Formula & Space group & Functional & Theoretical minimum vertical band gap [eV] \\
\hline
monoclinic C10H10F6ClN2P & C2/m & DFT (LDA) & 4.325 \\